Computed values

| formula | case | functional | ¹⁷O principal hyperfine coupling constant (smallest in magnitude) [MHz] | intermediate-magnitude principal value of the ¹⁷O hyperfine tensor [MHz] | ¹⁷O principal hyperfine coupling constant (largest in magnitude) [MHz] | core-polarisation term of the isotropic ¹⁷O HFCC [MHz] |
|---|---|---|---|---|---|---|
| m-HfO2 | Mo incorporated on the Hf sublattice (Mo_Hf), charge 0, spin 1, about C1 symmetry, nucleus: O with 1 Mo at 2.01 Å and 2 Hf at 2.06 to 2.15 Å, 2.01 Å from the atom with the most spin | HSE06 | -0.47 | 2.80 | -6.56 | 1.64 |
| α-quartz SiO2 | Cu–C defect pair (Cu_i–C_Si), charge 0, spin 1/2, about C2 symmetry, nucleus: O with 1 Si at 1.58 Å and 1 Cu at 1.78 Å, 1.78 Å from the atom with the most spin, mean of 2 alike | HSE06 | -18.3 | -19.1 | -57.6 | 9.86 |